{"formula": "otherwise bare Si(001)-2×1", "case": "band of the bend of SnH bonded to three Si (2 modes per cell) at the reacting site before the step Cl* + H* → HCl(g) (at neighbouring atoms of two dimers in one row (Si-Cl and Sn-H)), supercell cross-section 2.4 nm²", "xc": "r2SCAN+rVV10", "intensity-weighted mean harmonic frequency [cm⁻¹]": 461, "harmonic wavenumber ν̃ of the deuterated analogue (D instead of H) [cm⁻¹]": 326}
{"formula": "alpha-quartz SiO2", "sg": "P3221", "case": "Ge on Si's site next to interstitial O, charge +2, C1 symmetry, local vibrational mode: the only one, mainly a stretch of O-O", "xc": "r2SCAN meta-GGA", "remark": "its lab check passed, but had no case like this", "harmonic vibrational frequency [cm⁻¹]": 1478, "harmonic wavenumber after ¹⁶O → ¹⁸O isotopic substitution of the defect's oxygen [cm⁻¹]": 1436, "localized-mode frequency in the harmonic approximation with an O at 1.22 Å from the defect's O labeled as ¹⁸O rather than ¹⁶O [cm⁻¹]": 1438}